Computed values

crystal  system  functional  remark  0 K thermochemical threshold energy [eV]
the gas-phase dissociative electron attachment e⁻ + AlMe2(CF3) → AlMe(CF3)⁻ + CH3  -  PBE0-D3(BJ)//ωB97X-D3(BJ)  not checked against measurements  1.85
gas-phase dissociative electron attachment e⁻ + SeCl(NHMe) → Se(NHMe)⁻ + Cl  -  CCSD(T)//ωB97X-D3(BJ)  not checked against measurements  1.13
gas-phase dissociative electron attachment e⁻ + AlBr3(NHMe2) → AlBr2(NHMe2) + Br⁻  -  B2GP-PLYP-D3(BJ)//ωB97X-D3(BJ)  not checked against measurements  1.38
gas-phase dissociative electron attachment e⁻ + MoCl3(PMe3) → MoCl2(PMe3) + Cl⁻  -  B2GP-PLYP-D3(BJ)//ωB97X-D3(BJ)  not checked against measurements; a ground state's spin is unsure  0.17
Cl⁻ formation from gaseous VCl2 by electron-induced ion-pair dissociation, leaving VCl⁺  -  B2GP-PLYP-D3(BJ)//ωB97X-D3(BJ)  not checked against measurements  8.65
dissociative (e,2e) reaction of gas-phase ZrCl2I leading to neutral ZrClI and the Cl⁺ ion  -  ωB97M-V//ωB97X-D3(BJ)  not checked against measurements  18.22
dissociative attachment process e + InF2 → F⁻ + InF in the gas phase  -  CCSD(T)//ωB97X-D3(BJ)  not checked against measurements  -0.84
the gas-phase ion-pair formation e⁻ + NHtBu → NtBu⁺ (rearranged) + H⁻ + e⁻  parent molecule: tert-butylaminyl radical  CCSD(T)//ωB97X-D3(BJ)  not checked against measurements  9.07
gas-phase dissociative ionization e⁻ + GeH3(OMe) → GeH2(OMe)⁺ + H + 2 e⁻  -  B2GP-PLYP-D3(BJ)//ωB97X-D3(BJ)  not checked against measurements  10.65
reaction PCl3(g) + e⁻ → PCl2⁻(g) + Cl(g)  -  CCSD(T)//ωB97X-D3(BJ)  not checked against measurements  1.59
dissociative attachment process e + NCl2 → Cl⁻ + NCl in the gas phase  -  ωB97M-V//ωB97X-D3(BJ)  not checked against measurements  -1.63
gas-phase ion-pair formation e⁻ + Ru(allyl)(CO) → Ru(CO)⁺ + allyl⁻ + e⁻  -  ωB97M-V//ωB97X-D3(BJ)  not checked against measurements  9.76
gas-phase dissociative electron attachment e⁻ + Sn(OtBu)3 → Sn(OtBu)2⁻ + OtBu  -  ωB97M-V//ωB97X-D3(BJ)  not checked against measurements  0.78
the gas-phase dissociative ionization e⁻ + GeCl4(PMe3) → GeCl3(PMe3) + Cl⁺ + 2 e⁻  -  B2GP-PLYP-D3(BJ)//ωB97X-D3(BJ)  not checked against measurements  16.10
reaction AsO2I(g) + e⁻ → AsO2⁻(g) + I(g)  -  B2GP-PLYP-D3(BJ)//ωB97X-D3(BJ)  not checked against measurements  -1.95
gas-phase dissociative electron attachment e⁻ + TiCl3(SMe) → TiCl3 + SMe⁻  -  ωB97M-V//ωB97X-D3(BJ)  not checked against measurements; unsure, as CCSD(T) disagrees  0.63
gas-phase dissociative ionization e⁻ + InEt → In⁺ + C2H5 + 2 e⁻  -  B2GP-PLYP-D3(BJ)//ωB97X-D3(BJ)  not checked against measurements  7.67
gas-phase dissociative ionization e⁻ + PhNHMe → Ph⁺ + NHMe + 2 e⁻  parent molecule: N-methylaniline  r2SCAN-D4//ωB97X-D3(BJ)  -  12.21
the gas-phase ion-pair formation e⁻ + NbO(NH2)3 → Nb(NH2)3⁺ + O⁻ + e⁻  -  PBE0-D3(BJ)//ωB97X-D3(BJ)  not checked against measurements; a structure keeps a stray imaginary mode  12.08
gas-phase dissociative ionization e⁻ + disilazane → SiH3NHSiH2 + H⁺ + 2 e⁻  -  CCSD(T)//ωB97X-D3(BJ)  not checked against measurements  17.48
the gas-phase dissociative electron attachment e⁻ + B(iPr)Cl2 → B(iPr)Cl + Cl⁻  -  B2GP-PLYP-D3(BJ)//ωB97X-D3(BJ)  not checked against measurements  1.64
the gas-phase dissociative electron attachment e⁻ + SiH2(NH2) → SiH(NH2)⁻ + H  -  ωB97M-V//ωB97X-D3(BJ)  not checked against measurements  2.21
the gas-phase dissociative electron attachment e⁻ + MoCl3(NEtMe) → MoCl3 + NEtMe⁻  -  r2SCAN-D4//ωB97X-D3(BJ)  not checked against measurements  2.37
the gas-phase dissociative electron attachment e⁻ + SO2F → SO2⁻ + F  -  PBE0-D3(BJ)//ωB97X-D3(BJ)  not checked against measurements  0.69